{"compound": "Ba₆Ni₅O₁₅", "space_group": "R32", "system": "neutral Ba-site vacancy (8-fold site), 26-atom simulation cell", "method": "PBEsol+U", "calculated E_gap (HOMO-LUMO) [eV]": 0.387}
{"compound": "ZrSSe", "space_group": "P3m1", "system": "N replacing Se (site 5 of 5), 1 of 15 replaced", "method": "r²SCAN+D3(BJ)", "calculated E_gap (HOMO-LUMO) [eV]": 0.000}